First-principles data

* C3SiTa3Ti (010) surface [Cm], slab thickness = 7.6 Å: r2SCAN density of electronic states g(E) within roughly 0.2 eV on either side of the Fermi level 0.438 states/eV per atom
* Ru2ZnAl3 [P4/mmm], (101) surface, 11.7 Å film: TM theoretical band-gap energy 0.00 eV
* S10Sn4Ti [P-3m1], neutral titanium self-interstitial, 45-atom cell, μ_i = μ_i(pure element): PET-MAD-S 1.6+D3(BJ) (machine-learned potential) (remark: doubtful) defect formation enthalpy ΔH_f -1.80 eV
* CoGa2 (010) surface [Fddd], slab thickness = 6.5 Å: r2SCAN surface energy γ 1.42 J/m^2